Simulation summary

According to LC-ωPBE-D3(BJ)/SMD//B3LYP-D4, the aqueous oxidation of the Si-H bond of Si(BH3⁻)(SiH3)(OH)-H (a cluster model of silicon with boron) by H2O2 (3 extra explicit waters, c(etchant) = 1 mol/L, oxidation in one step) (remark: this method missed its lab check; B3LYP-D4 and ωB97M-V disagree, so the saddle may be misplaced) has a Gibbs energy of activation at 25 °C taken as the largest increase from the reactants or any preceding minimum of 165.4 kJ mol⁻¹ and a per-bond log10 TST rate (rate in s⁻¹) for 1 M etchant at T = 25 °C of -16.2. According to ωB97M-V/SMD//B3LYP-D4, the hydrolytic cleavage of Si(CH3)3-OSiH3 (model cluster for low-k SiOCH) at its Si–O bond with the aid of H2SO4 in aqueous medium (direct mechanism without adduct formation, not the lowest-energy route found, 3 extra explicit waters, 1 mol L⁻¹ pre-associated etchant) (remark: this method missed its lab check) has a Gibbs energy of activation at 25 °C taken as the largest increase from the reactants or any preceding minimum of 90.6 kJ mol⁻¹. At the ωB97M-V/SMD//B3LYP-D4 level, the aqueous reaction Si(NH2)3-NHSiF3 + HF + H3O⁺ (Si–N cleavage, silicon nitride cluster model) (3 more waters included explicitly, 1 mol dm⁻³ etchant with its components already associated, proceeds associatively) (remark: this method missed its lab check; probably overstates the barrier, as another protonated group would leave first; ωB97M-V's Si-N barriers are far below those from measured etch rates) shows a Gibbs energy of activation at 25 °C taken as the largest increase from the reactants or any preceding minimum of 92.5 kJ mol⁻¹ and a log10 of the reaction rate per bond in 1/s from the Eyring equation at 25 °C with the preassociated etchant complex at 1 M of -3.4. According to LC-ωPBE-D3(BJ)/SMD//B3LYP-D4, F⁻-induced Si–N bond scission in SiF3-NHSiH3 (a cluster representing silicon nitride) in water (3 additional explicit waters, etchant concentration 1 mol/L, associative mechanism, alternative to the lowest-energy path located) (remark: this method missed its lab check; ωB97M-V's Si-N barriers are far below those from measured etch rates) has a Gibbs energy of activation at 25 °C taken as the largest increase from the reactants or any preceding minimum of 55.6 kJ mol⁻¹. At the ωB97M-V/C-PCM//B3LYP-D4 level, Si-Si bond breaking in SiH2(OH)-Si(SiH3)(GeH3)2 (cluster model of SiGe, etchant: HF, solvent: water) (3 additional explicit waters, etchant concentration 1 mol/L, associative mechanism, alternative to the lowest-energy path located) (remark: this method missed its lab check) shows a Gibbs energy of activation at 25 °C taken as the largest increase from the reactants or any preceding minimum of 83.6 kJ mol⁻¹. According to LC-ωPBE-D3(BJ)/SMD//B3LYP-D4, Si–N bond cleavage in Si(NHSiH3)(OSiH3)(OH)-NHSiH3 (silicon oxynitride cluster model) by H2O in aqueous solution (alternative associative route rather than the lowest found, in neat water with 3 additional explicit waters) (remark: this method missed its lab check; ωB97M-V's Si-N barriers are far below those from measured etch rates) has a Gibbs energy of activation at 25 °C taken as the largest increase from the reactants or any preceding minimum of 84.6 kJ mol⁻¹. According to ωB97M-V/SMD//B3LYP-D4, B–O bond scission by F⁻(aq) in the B(OH)F–OSi(OH)3 cluster model of borosilicate glass (microsolvated by 3 extra waters, 1 mol/L etchant, associative route) (remark: this method missed its lab check; rough, as its top isn't a saddle) has a Gibbs energy of activation at 25 °C taken as the largest increase from the reactants or any preceding minimum of 97.8 kJ mol⁻¹, a per-bond log10 TST rate (rate in s⁻¹) for 1 M etchant at T = 25 °C of -4.3 and a per-bond log_10(k_TST/L mol⁻¹ s⁻¹) at 25 °C in the dilute limit of 1.7. At the LC-ωPBE-D3(BJ)/SMD//B3LYP-D4 level, the reaction Si(OSiH3)2(OH)-OSiH3 + HF + CH3COOH (aq, Si-O cleavage, SiO2 cluster model) (with 3 extra waters treated explicitly, 1 mol L⁻¹ preassembled etchant, via an associative path other than the lowest path identified) (remark: this method missed its lab check) shows a Gibbs energy of activation at 25 °C taken as the largest increase from the reactants or any preceding minimum of 55.3 kJ mol⁻¹. According to PBE0-D3(BJ)/SMD//B3LYP-D4, the aqueous oxidation of the Si-Si bond of Si(SiH3)(OH)2-SiH3 (a cluster model of silicon) by H2O2 with H3O⁺ (+3 explicit H2O, [preassociated etchant] = 1 M, stepwise oxidation) (remark: this method missed its lab check) has a Gibbs energy of activation at 25 °C taken as the largest increase from the reactants or any preceding minimum of 79.0 kJ mol⁻¹ and a log10 of the reaction rate per bond in 1/s from the Eyring equation at 25 °C with the preassociated etchant complex at 1 M of -1.0. At the LC-ωPBE-D3(BJ)/SMD//B3LYP-D4 level, the aqueous cleavage of the Si-O bond of Si(NH2)3-OSiH3 (a cluster model of silicon oxynitride) by HF (3 further explicit waters, etchant at 1 mol/L, an alternative to the lowest path found, associative path) (remark: this method missed its lab check) shows a Gibbs energy of activation at 25 °C taken as the largest increase from the reactants or any preceding minimum of 74.4 kJ mol⁻¹. According to ωB97M-V/C-PCM//B3LYP-D4, F⁻-induced Si–N bond scission in Si(NH2)F2-NHSiH3 (a cluster representing silicon nitride) in water (3 additional explicit waters, etchant concentration 1 mol/L, associative mechanism, alternative to the lowest-energy path located) (remark: this method missed its lab check; ωB97M-V's Si-N barriers are far below those from measured etch rates) has a Gibbs energy of activation at 25 °C taken as the largest increase from the reactants or any preceding minimum of 64.1 kJ mol⁻¹. According to ωB97M-V/C-PCM//B3LYP-D4, H3O⁺-mediated Ge–Te bond hydrolysis in GeH2(OH)–TeGeH3 (GeTe cluster model) in aqueous solution (3 further explicit waters, etchant at 1 mol/L, a second alternative to the lowest path found, direct path with no adduct) (remark: this method missed its lab check; the vibrations don't confirm a saddle; probably too high, as the hydronium must stay beside the bond) has a Gibbs energy of activation at 25 °C taken as the largest increase from the reactants or any preceding minimum of 128.6 kJ mol⁻¹.